First-principles data

- MgLuNO [P4/mmm], +3% biaxial strain in the (110) plane, other dimensions held: rev-vdW-DF2 computed direct band gap 0.938 eV
- ScGaN2 [Cm], +1% uniaxial strain along [010]: GGA-PBEsol lowest zone-center optical phonon frequency (negative if imaginary) 131.8 cm-1
- Ni4CaO8 [R-3m], -1.5% uniaxial strain along [0001], other dimensions held: HISS net spin moment 0.15 μ_B/atom
- Ag2BeBr4 [I-42m]: PET-OMAD-S (machine-learned potential) C44 7.06 GPa, isotropic Poisson ratio (VRH) 0.383, longitudinal acoustic velocity (polycrystalline average) 2.220 km s⁻¹, polycrystalline transverse sound velocity 0.967 km s⁻¹, θD from elastic constants 106.8 K
- InCd2AgSe2S2 [Fmm2]: r²SCAN (remark: doubtful) static dielectric constant κ 10.0
- PbCoTi2 [F-43m], on the lattice of Ti2CoAl: r²SCAN electronic DOS in a window of about ±0.2 eV centered on the Fermi energy 0.213 states/eV per atom, Fermi-surface average of vF 2.320 10⁵ m/s, spin polarization near the Fermi level 99.75 %, max. atomic spin moment ms 1.547 μ_B
- Al2B4AsP5 [Cm]: r²SCAN mean atomic volume 14.8 Å^3/atom
- Mn2WSi [Ama2]: RPA@PBEsol (remark: doubtful: it includes the strain energy of another functional's geometry) formation energy -0.10 eV per atom
- NiSc2La [P4/mmm]: BEEF-vdW electronic DOS in a window of about ±0.2 eV centered on the Fermi energy 1.224 states/eV per atom, Fermi-surface average of vF 2.888 10⁵ m/s
- antiperovskite Co4N, +3% biaxial strain in the (111) plane, other dimensions held: GGA-PBEsol net spin moment 1.27 μ_B/atom
- PtPd5 [P4/mmm]: HISS mean atomic volume 14.9 Å^3/atom
- CuAgCa2S4 [C2/m]: r²SCAN formation energy -1.24 eV per atom